First-principles data

AlGaO3 (Pm) by PW91 (remark: doubtful: it includes the strain energy of another functional's geometry) → mixing enthalpy with respect to R3m Al2O3 and R3m Ga2O3 9.859 meV atom⁻¹